Compound & Method & Energy from the start [eV] \\
\hline
Si: the Si(001) surface with 2 B, 1 P and 2 H added, and 2 Si removed, structure 25dca5 & PBEsol & -0.30 \\